First-principles data

Compound; Space group; System; Functional; Remark; Result
clean Pt(111); -; reaction MoCp2H2 → MoH(C5H5)2* + H* (MoCp2H2 = bis(cyclopentadienyl)dihydridomolybdenum), 1.07 nm² of surface per supercell; optB88-vdW//r²SCAN+rVV10; "not checked against measurements; its electronic state is in doubt"; ΔE_r for forming the adsorbed products from the non-interacting reactants -2.09 eV
SiCl2F_ad → SiCl2_ad + F_ad on IrSi (011) (Si-terminated, axes b < a < c); -; -; rev-vdW-DF2; this method missed its lab check; activation energy (E_a) relative to the adsorbed reactant state 0.31 eV
ordered Hf0.5Zr0.5O2; Cmmm; B on the Zr site (B_Zr), atoms exchanged with reservoirs of the pure elements; HSE06; "a hybrid suits this metal reservoir poorly; not checked against measurements"; "formation energy (E_F = E_g/2) 5.92 eV; energetically most favorable charge state, Fermi level halfway between VBM and CBM -1 e; formation energy in the +3 charge state with the Fermi level at the valence band maximum 4.21 eV; formation energy in the -1 charge state with the Fermi level at the valence band maximum 8.58 eV"
Al-doped polar orthorhombic (Pca2_1) HfO2 with Al on 6.25% of cation sites, compensating vacancies on 1.56% and uncompensated vacancies on 3.12% of the O sites; -; stress-free, one Hf30Al2O61 SQS, monodomain, 1 = long axis, 3 = polarization direction with fluorite as the nonpolar reference; HSE06; not checked against measurements; "piezoelectric charge constant d33 -1.6 pm/V; piezoelectric charge constant d31 -2.7 pm/V; piezoelectric charge constant d32 -1.0 pm/V; piezoelectric charge constant d15 -2.8 pm/V; piezoelectric charge constant d24 9.4 pm/V; effective d33,f of a film clamped by its substrate, along c -2.64 pm/V"
amorphous multicomponent oxide with In, Ga and Zn cations in a mole ratio of 1:3:2; -; "In atom (with a share of the trapped electrons; neighbours O at 2.12, 2.15 and 2.23 Å; nearest metal Ga at 2.67 Å; 1.44 Å from the defect) at an O vacancy (charge 0; the missing O was bonded to 2 In, 1 Ga and 1 Zn; nearest metals In at 1.4 Å, Ga at 1.6 Å, In at 2.5 Å, Zn at 2.6 Å and Ga at 3.7 Å)"; r2SCAN; "not checked against measurements; a learned potential made the glass; with the core hole its sign may differ"; "In 1s XPS binding energy shift (initial-state approximation) referenced to the mean of all In sites in the defect-free film 0.53 eV; initial-state ΔBE(In 1s) vs. the same atom without the defect 0.20 eV"
O at an interstitial site in amorphous In-Ga-Zn oxide (In:Ga:Zn = 10:1:1 at. ratio); -; peroxide configuration when the defect charge is 0, one O coordinated by Zn (2.10 Å) and In (2.28 Å), the other by three In (2.18, 2.19, 2.37 Å); HISS; "a learned potential made the glass; not checked against measurements, and a related check on crystals missed; a single hole may be bound too weakly; one site in one model; includes a lasting rearrangement of the glass"; "(0/-1) acceptor level below the conduction band 0.41 eV; (-1/-2) double acceptor level below the conduction band 1.42 eV; (0/-1) acceptor level above the valence band 2.58 eV; (-1/-2) double acceptor level above the valence band 1.57 eV"
an O vacancy in amorphous InGaZnO4 of low density (5.24 g/cm³); -; mean over O sites bonded to 1 In + 2 Zn; r2SCAN; "a learned potential made the glass; not checked against measurements"; relative energy with respect to the average oxygen site, charge +2 -0.35 eV
cubic BAs; F-43m; interstitial Al, in the growth that favours it most, with chemical potentials relative to the elements of -1.25 eV for Al; r²SCAN with HSE06 band edges + a hydrogenic model with r²SCAN's band mass; "a lower state may be missing; not checked against measurements"; formation energy in the 0 charge state with the Fermi level at the valence band maximum 8.76 eV